With rev-vdW-DF2//r2SCAN+rVV10, we obtain for the reaction O-GaMe2* + O3 → O-GaMe(OOOMe)* (oxidant's insertion; following O-H* + GaMe3 → O-GaMe2* + CH4; the grafted Ga is bonded to one O and one OH of the surface) on α-cristobalite SiO2(101) with 4.9 Q3 silanols (single Si-OH) per nm² (periodic surface cell, 1.63 nm²) (remark: not checked against measurements; a higher saddle may lie on the way; a lower path may exist; its electronic state is in doubt; one determinant describes ozone poorly; the saddle covers only a later part of the step; the saddle covers only part of the step; the saddle may be that of another motion) a backward reaction barrier of 2.41 eV. Calculations on a regular Si-O bond near the interface of SiO2 on 4H-SiC(11-20) (0.2 Å into the 4H-SiC from interface 1, total charge 0, reaction: Si-O + H2O → Si-OH + H-O) with r2SCAN (remark: one path at one site in one model; may include a change elsewhere in the stack; the products have a lower arrangement; not checked against measurements) yield an activation energy for the reverse reaction, E_a,r of 1.45 eV and a reaction energy (negative = exothermic) of 2.02 eV. With r2SCAN+rVV10, we obtain for the reaction O-H* + WCl6 → O-WCl5* + HCl (first ligand exchange) on hydroxylated α-Al2O3(0001), with 15.3 bridging OH per nm² (slab area 1.37 nm² per cell) (remark: this method missed its lab check on barriers; a higher saddle may lie on the way; other bonds change too; the saddle covers only a later part of the step; the saddle covers only part of the step) a reverse energy barrier from the product state before desorption of 0.65 eV. Calculations on the etch step I(g) → I (on its neighbour Si), with the surface's Si-Si (the named bond) parted, and Si-H formed (the first reaction of I• near the Si-Si dimer bond of (*Si)2(*SiH)SiI) on Si(100)-(2×1) surface with every surface dimer terminated by one H per atom (1.18 nm^2 surface supercell) with HSE06-D3(BJ)//r2SCAN+rVV10 with a ωB97M-V cluster correction (remark: r2SCAN+rVV10 missed its lab check on barriers; a barrierless path may exist; another bond may react more easily; semilocal DFT tends to lower or remove radicals' barriers; the etchant has already bound at the start; the saddle covers only part of the step; the saddle may be that of another motion) yield a backward reaction barrier of 0.26 eV. With RPBE//r2SCAN+rVV10, we obtain for the etch step *HfF4 + HF(g) → *HfF4-F + H (on 1 O), where F is shared with Hf (HF splitting its H-F bond) on F-covered amorphous HfO2 (6.7 F atoms/nm²) (starting geometry around one Hf atom: Hf-O bonds of 1.96, 2.03, 2.03 Å, Hf-F bonds of 2.16, 2.18, 2.25, 2.43 Å, in a cell of 1.19 nm²) (remark: not checked against measurements; a barrierless path may exist; a higher saddle may lie on the way; one patch of a glass that a learned potential made; one site of one small amorphous model; other bonds change too; the product isn't quite the equation's; the saddle covers only a later part of the step; the saddle covers only part of the step; the surface is metastable, as it has a lower form) a backward reaction barrier of 0.00 eV. Calculations on a silicon dangling bond back-bonded to three oxygen atoms near the interface of SiO2 with Si(001) (3.1 Å into the amorphous SiO2 from interface 1, total charge 0, reaction: Si-Cl + H2O → Si-OH + HCl) with HSE06 (remark: one path at one site in one model; the top is that of the reactants' approach, before the bond breaks; the products have a lower arrangement; not checked against measurements) yield an activation energy for the reverse reaction, E_a,r of 0.85 eV. With r2SCAN+rVV10, we obtain for the reaction AsH3(g) → AsH2* + H* (dissociative adsorption; AsH2 goes to the Al rest atom and H to the Al adatom) at an adatom and the nearest rest atom (bare Al and bare Al) on clean AlN(0001)-2×2 with Al adatoms (1.00 nm² cell) (remark: this method missed its lab check on barriers; one fragment hasn't reached its own site; other bonds change too) a ΔE‡_rev of 1.52 eV. Calculations on the etch step *GaCl + *N + HF(g) + HF(g) → *GaCl-F + *N-H + HF(g), where F is shared with Ga and Ga (HF splitting its H-F bond over GaCl and N, with a second HF as the proton's relay) on Cl-covered GaN(0001) having three Cl atoms for each four uppermost Ga (N site, starting N-Ga bonds (Å): 1.93, 1.94, 1.95, 1.98, cell 1.05 nm²) with HSE06-D3(BJ)//r2SCAN+rVV10 (remark: not checked against measurements; a higher saddle may lie on the way; other bonds change too; the polar slab has an unscreened field; the product isn't quite the equation's; the saddle covers only a later part of the step; the saddle covers only part of the step) yield a reverse activation barrier relative to an intermediate of 0.77 eV. Calculations on the reaction W(CO)6 → W(CO)5* + CO* (dissociative adsorption) on pristine W(110) surface (periodic surface cell, 1.13 nm²) with rev-vdW-DF2//r2SCAN+rVV10 (remark: r2SCAN+rVV10 missed its lab check on barriers; a barrierless path may exist; a higher saddle may lie on the way; a lower path may exist; the saddle covers only a later part of the step; the saddle covers only part of the step) yield a backward reaction barrier of 0.56 eV. With r2SCAN, we obtain for a dangling bond on a Ga atom back-bonded to two As and one O, near the interface between Al2O3 and GaAs(001) terminated by Ga (0.8 Å into the GaAs from interface 1, the upper cation-terminated (001) face of GaAs against Al2O3, total charge 0, reaction: among the atoms of Ga-H + HF, a step that breaks Ga-H, Al-O, Al-O, O-Al and F-H and forms Ga-O, O-Al, O-Al, Al-F, Al-F, Al-O, Al-O and H-H) (remark: one path at one site in one model; a more direct path may be much lower; the products have a lower arrangement; not checked against measurements) an activation energy for the reverse reaction, E_a,r of 1.38 eV. With r2SCAN, we obtain for O vacancy near the amorphous ZrO2/amorphous Al2O3 interface (0.6 Å into the amorphous ZrO2 from interface 1, total charge 0, reaction: the O vacancy + H2 → 2 H on its cations) (remark: one path at one site in one model; the H2 is bound to the site; an end point may not be fully relaxed; more than one step, with one saddle converged; not checked against measurements) an activation energy for the reverse reaction, E_a,r of 1.12 eV. With r2SCAN+rVV10, we obtain for the etch step (*Ge)SiCl3 + Cl(g) → *Ge• + SiCl4(g) (Cl• breaking the last Si-Ge back bond, from the Si side; once the site has reacted with 2 Cl2) on Si0.5Ge0.5(100)-(2×1) with its dimer atoms each bearing one Cl (at a site where one Si atom starts bonded to Cl at 2.07, Cl at 2.07, Cl at 2.09, Cl at 2.68, Ge at 2.55 Å, 1.22 nm² cell) (remark: this method missed its lab check on barriers; includes the strain of a crowded layer; one random arrangement of the alloy; other bonds change too; semilocal DFT tends to lower or remove radicals' barriers) a transition-state energy relative to the adsorbed products of 4.67 eV.